Computed values

compound; system; functional; remark; result
a-In–Ga–Zn–O with cation ratio In:Ga:Zn = 1:1:4; "O atom (bonded to 1 In, 1 Ga and 2 Zn; 3.69 Å from the defect) at interstitial H (charge -1; as a hydroxyl; nearest metals Zn at 2.3 Å, In at 2.6 Å, Ga at 2.7 Å, In at 2.8 Å and Ga at 2.8 Å)"; HSE06 on r2SCAN geometries; "such values missed their lab check; a learned potential made the glass; it may ionize in a larger cell; metals trap two of the electrons, and in HSE06 such forms are almost never as stable as charge +1"; quadrupole coupling C_Q of ¹⁷O -1.90 MHz
amorphous oxide of In and Zn in the atomic ratio 1:2; O atom (bonded to 1 In and 2 Zn at 1.90 to 2.10 Å), undefected host, quenched structure no. 1; r2SCAN with semicore states; "such values missed their lab check; a learned potential made the glass"; quadrupole coupling C_Q of ¹⁷O 3.56 MHz
a-In–Ga–Zn–O with cation ratio In:Ga:Zn = 2:3:1; "O atom (bonded to 2 In and 2 Ga; 2.74 Å from the defect) at interstitial H (charge +1; as a hydroxyl; nearest metals Ga at 2.4 Å, In at 2.6 Å, In at 2.9 Å, Zn at 3.0 Å and Ga at 3.1 Å)"; r²SCAN; "such values missed their lab check; a learned potential made the glass; includes a lasting rearrangement of the glass"; "quadrupole coupling C_Q of ¹⁷O 2.45 MHz; field-gradient asymmetry η 0.77"
a-In–Ga–Zn–O with cation ratio In:Ga:Zn = 1:3:2; "O atom (bonded to 1 In, 1 Ga and 1 Zn; 3.23 Å from the defect) at interstitial H (charge -1; as a hydroxyl; nearest metals Zn at 2.4 Å, In at 2.7 Å, Ga at 2.7 Å, Zn at 2.7 Å and In at 2.8 Å)"; HSE06 on r2SCAN geometries; "such values missed their lab check; a learned potential made the glass; metals trap two of the electrons, and in HSE06 such forms are almost never as stable as charge +1; includes a lasting rearrangement of the glass"; quadrupole coupling C_Q of ¹⁷O 4.23 MHz
amorphous oxide of In and Ga in the atomic ratio 3:1; "O atom (bonded to 2 In and 1 Ga; 2.70 Å from the defect) at an O vacancy (charge +2; the missing O was bonded to 2 In and 1 Ga; nearest metals In at 2.4 Å, In at 2.5 Å, Ga at 3.0 Å, In at 3.2 Å and Ga at 3.4 Å)"; LAK on r2SCAN geometries; "such values missed their lab check; a learned potential made the glass"; quadrupole coupling C_Q of ¹⁷O 5.32 MHz
amorphous In-Ga-Zn oxide (In:Ga:Zn = 4:1:1); "O atom (bonded to 4 In; 3.33 Å from the defect) at an O vacancy (charge 0; the missing O was bonded to 2 In and 1 Ga; nearest metals In at 1.6 Å, In at 1.8 Å, Ga at 2.8 Å, In at 3.2 Å and In at 3.9 Å)"; r²SCAN; "such values missed their lab check; a learned potential made the glass; includes a lasting rearrangement of the glass"; "quadrupole coupling C_Q of ¹⁷O 2.95 MHz; field-gradient asymmetry η 0.50"
low-density amorphous InGaZnO4 (5.53 g/cm³); O atom (bonded to 1 In and 3 Zn at 1.93 to 2.22 Å), undefected host, quenched structure no. 7; r2SCAN with semicore states; "such values missed their lab check; a learned potential made the glass"; quadrupole coupling C_Q of ¹⁷O 1.62 MHz
a-In–Ga–Zn–O with cation ratio In:Ga:Zn = 5:1:6; "O atom (bonded to 3 In and 1 Zn; 3.40 Å from the defect) at interstitial H (charge -1; as a hydroxyl; nearest metals Zn at 2.4 Å, Zn at 2.5 Å, Zn at 2.5 Å, Ga at 2.7 Å and In at 2.8 Å)"; HSE06 on r2SCAN geometries; "such values missed their lab check; a learned potential made the glass; it may ionize in a larger cell; metals trap two of the electrons, and in HSE06 such forms are almost never as stable as charge +1; includes a lasting rearrangement of the glass"; quadrupole coupling C_Q of ¹⁷O 3.03 MHz